Simulation summary

crystal, space group, theory, result
Au₂MoPd₂, P3̄m1, r2SCAN, states at Fermi level with spin-orbit coupling 0.85 per eV per atom
SbSeY, I4/mmm, r²SCAN+rVV10, states at Fermi level with spin-orbit coupling 0.08 per eV per atom
Ag2ScTe3, C2/m, r²SCAN+rVV10, states at Fermi level with spin-orbit coupling 0.37 per eV per atom
IrLaSb, P6̄2m, r2SCAN, states at Fermi level with spin-orbit coupling 0.64 per eV per atom
NaPu₂SrTe₄, P2/m, r²SCAN+rVV10, states at Fermi level with spin-orbit coupling 0.68 per eV per atom
Rh3IrPt12, P4/mmm, r2SCAN, states at Fermi level with spin-orbit coupling 1.54 per eV per atom; cohesive energy with spin-orbit coupling 5.24 eV/atom
Ir₂SiY, I4₁/amd, r2SCAN, states at Fermi level with spin-orbit coupling 0.37 per eV per atom; cohesive energy with spin-orbit coupling 6.47 eV/atom
HfMnCo2, P4/mmm, r2SCAN, states at Fermi level with spin-orbit coupling 0.19 per eV per atom; cohesive energy with spin-orbit coupling 4.96 eV/atom
Hf₂MgN₆Ti₃, C2/m, r2SCAN, states at Fermi level with spin-orbit coupling 0.27 per eV per atom; cohesive energy with spin-orbit coupling 6.52 eV/atom
MgAu2Ga3, Immm, r2SCAN, states at Fermi level with spin-orbit coupling 0.26 per eV per atom
AlBi₂Y₅, Pnma, r²SCAN+rVV10, states at Fermi level with spin-orbit coupling 0.48 per eV per atom
GaTh, Pnma, r2SCAN, states at Fermi level with spin-orbit coupling 0.74 per eV per atom
Co₆Ga₅Ta, Cmmm, r2SCAN, states at Fermi level with spin-orbit coupling 0.31 per eV per atom
SbSrY, I4/mmm, r²SCAN+rVV10, states at Fermi level with spin-orbit coupling 0.59 per eV per atom
As₃Sn, R3̄m, r2SCAN, states at Fermi level with spin-orbit coupling 0.22 per eV per atom
CoIr₂W, Amm2, r2SCAN, states at Fermi level with spin-orbit coupling 0.50 per eV per atom; cohesive energy with spin-orbit coupling 6.49 eV/atom